Calculations on RuVLiSi (space group F-43m) with r2SCAN yield an electron density-of-states effective mass of 1.2 m_e, a CB effective density of states at 300 K of 3.3e+19 cm⁻³, a gap to the next-higher conduction band of 0.94 eV, a hole eff. mass of 0.76 m_e, an effective hole mass for density of states calculations of 3.2 m_e and a 300 K effective density of valence-band states N_V of 1.4e+20 cm⁻³.
With r²SCAN+U+rVV10, we obtain for CrZn2CsBr8 (space group R-3) an electron density-of-states effective mass of 8.6 m_e, a CB effective density of states at 300 K of 6.3e+20 cm⁻³, an energy of the next same-spin conduction band above the lowest conduction band of 0.03 eV, an E_CBM(opposite spin) − E_CBM of 1.41 eV, a hole eff. mass of 4.8 m_e and an effective hole mass for density of states calculations of 8.5 m_e.
Calculations on Zr8Y2O19 (space group P-4m2) with r2SCAN yield an electron density-of-states effective mass of 0.93 m_e, a CB effective density of states at 300 K of 2.3e+19 cm⁻³, a gap to the next-higher conduction band of 1.60 eV, a hole eff. mass of 8.8 m_e, an effective hole mass for density of states calculations of 6.8 m_e and a 300 K effective density of valence-band states N_V of 4.4e+20 cm⁻³.
Calculations on C10H22N4S2 (space group P21/c) with r²SCAN+rVV10 yield an electron density-of-states effective mass of 2.5 m_e, a CB effective density of states at 300 K of 9.8e+19 cm⁻³, a gap to the next-higher conduction band of 0.03 eV, a hole eff. mass of 5.1 m_e, an effective hole mass for density of states calculations of 5.9 m_e and a 300 K effective density of valence-band states N_V of 3.6e+20 cm⁻³.